[ωB97M-V/SMD//B3LYP-D4] first transition state in the aqueous cleavage of the Ge-S bond of Ge(OH)3-SGeH3 (a cluster model of sulfur-passivated germanium) by H2O2 (keeping its O-O bond), 3 further explicit waters, etchant at 1 mol/L, associative path; at this point: Ge-O forms and 2 H transfers: Ge-S Wiberg bond order (bond to the leaving group) = 0.88, intrinsic atomic orbital charge on the central Ge = 1.48 e, intrinsic atomic orbital charge on the leaving S = -0.50 e, Ge-O Wiberg bond order (forming bond) = 0.46
[ωB97M-V/SMD//B3LYP-D4] second transition state in the aqueous cleavage of the Ge-S bond of Ge(OH)3-SGeH3 (a cluster model of sulfur-passivated germanium) by HF with H3O⁺, 3 further explicit waters, etchant at 1 mol/L, its parts already together, associative path; at this point: H transfer: Ge-S Wiberg bond order (bond to the leaving group) = 0.59, intrinsic atomic orbital charge on the central Ge = 1.63 e, intrinsic atomic orbital charge on the leaving S = -0.31 e